DFT (PBEsol) predicts that the band of the Ta-O stretch of OH bonded to Ta (one mode per cell) at the reacting site after the step Ta-O-H* + HfCl4 → Ta-O-HfCl3* + HCl (earlier: TaCl5 binds at O-H and loses Cl as HCl, then H2O replaces the grafted group's Cl with OH, releasing HCl (four times)) on α-cristobalite SiO2(101) with 4.9 single silanols per nm² (1.6 nm² cell) (remark: not checked against measurements; the product may have lower forms; less sure, as it couples to atoms that were held; rough, from few k-points) has a per-cell infrared absorption intensity summed over x and y in the surface plane of 270 km/mol.